| Formula | Case | Functional | Remark | Result |
|---|---|---|---|---|
| a free-standing (100) film of 6 cation layers cut from polar orthorhombic (Pca21) Hf0.5Zr0.5O2 | polar axis c, Hf and Zr in alternate planes, 1×2 cell, bare, doped with 2 La for Hf and 1 O vacancy per 51 Å² cell, dopants in the middle layers | one-shot HSE06 on r2SCAN+rVV10 orbitals and geometries | not checked against measurements; the doped film is only metastable | solution energy (taking up hexagonal La2O3 and giving off monoclinic HfO2) 0.798 eV per La |
| a free-standing (-111) film of 6 cation layers cut from monoclinic (P21/c) HfO2 | bare, doped with 2 La for Hf and 1 O vacancy per 44 Å² cell, dopants in the outermost cation layer | PBEsol on r2SCAN+rVV10 geometries | not checked against measurements | solution energy (taking up hexagonal La2O3 and giving off monoclinic HfO2) -0.533 eV per La; change on doping in the vacuum-level step (face near the dopants minus far face) -1.61 eV |